adsorbate-free NiO(100), top Ni atom (originally bonded to 5 O) carrying 2 tfac (the surface has 2 H on its O atoms; tfac = trifluoroacetylacetonate), 1.38 nm² surface cell
functional: r2SCAN+rVV10
remark: crowded by its periodic images
q_Bader(Ni): 1.30 e
total Bader charge of the ligands: -1.55 e
displacement of the Ni atom toward the vacuum: 2.08 Å
shortest nickel–surface bond length: 1.98 Å
number of surface atoms still bonded to the Ni atom: 1